Q: What does r2SCAN meta-GGA give for Ba24O72STe15 (P3m1, no. 156)?
A: The mass density is 6.24 g/cm³, the energy above the convex hull of competing phases is 34 meV per atom and the atomization energy per atom is 4.74 eV per atom.

Q: What does r2SCAN+rVV10 give for GeIn2Te (P-4m2, no. 115)?
A: The mass density is 5.55 g/cm³, the energy above the convex hull of competing phases is 18 meV per atom and the atomization energy per atom is 3.17 eV per atom.

Task: estimate the r2SCAN+rVV10 result for Hf2Mn (I4/mcm, no. 140).
Answer: mass density 12.03 g/cm³, atomization energy per atom 5.60 eV per atom and Fermi-level density of states 1.088 per eV per atom

Task: estimate the r2SCAN meta-GGA result for Ca7GaO88Ta32 (P1, no. 1).
Answer: mass density 7.61 g/cm³, energy above the convex hull of competing phases 13 meV per atom and atomization energy per atom 7.24 eV per atom

Q: What does r2SCAN+rVV10 give for Ca2Pd5Bi3 (Cmc21)?
A: The mass density is 9.69 g/cm³, the energy above the convex hull of competing phases is 37 meV per atom, the atomization energy per atom is 3.97 eV per atom and the Fermi-level density of states is 0.39 per eV per atom.

Task: estimate the r2SCAN meta-GGA result for LaLu31O64 (Cm, no. 8).
Answer: mass density 9.34 g/cm³, energy above the convex hull of competing phases 29 meV per atom and atomization energy per atom 6.52 eV per atom

Q: What does r2SCAN meta-GGA give for Fe3GaNi6 (Cmmm, no. 65)?
A: The mass density is 8.75 g/cm³, the energy above the convex hull of competing phases is 28 meV per atom, the atomization energy per atom is 4.63 eV per atom and the Fermi-level density of states is 0.56 per eV per atom.

Q: What does r2SCAN meta-GGA give for Al2GeZr (I-4m2, no. 119)?
A: The mass density is 5.30 g/cm³, the atomization energy per atom is 4.64 eV per atom and the Fermi-level density of states is 0.178 per eV per atom.

Q: What does r2SCAN meta-GGA give for Li3Ag7Sn2 (I4/mmm)?
A: The mass density is 7.94 g/cm³, the energy above the convex hull of competing phases is 35 meV per atom, the atomization energy per atom is 2.77 eV per atom and the Fermi-level density of states is 0.23 per eV per atom.

Q: What does r2SCAN meta-GGA give for AsFe15Pt40 (P1, no. 1)?
A: The mass density is 17.54 g/cm³, the energy above the convex hull of competing phases is 90 meV per atom, the atomization energy per atom is 5.58 eV per atom and the Fermi-level density of states is 0.64 per eV per atom.

Q: What does r2SCAN meta-GGA give for Al2Se2S (Imm2)?
A: The mass density is 3.32 g/cm³, the energy above the convex hull of competing phases is 9 meV per atom and the atomization energy per atom is 4.12 eV per atom.

Q: What does r2SCAN meta-GGA give for Dy2Ho2Ir3 (I213, no. 199) (spin polarization neglected)?
A: The mass density is 13.35 g/cm³ and the Fermi-level density of states is 0.428 per eV per atom.